Computed values

Task: estimate the vdW-DF3-opt2 result for Mg$_2$LaZn$_4$ (space group I4/mmm, No. 139).
Answer: volume per atom 19.1 A^3/atom

Task: estimate the HSE06 hybrid DFT result for IrIn6 (space group P4/mmm) (+3% biaxial strain in the (110) plane).
Answer: electronic DOS in a window of about ±0.2 eV centered on the Fermi energy 0.397 states/eV per atom and average in-plane stress (tensile positive) 1.693 GPa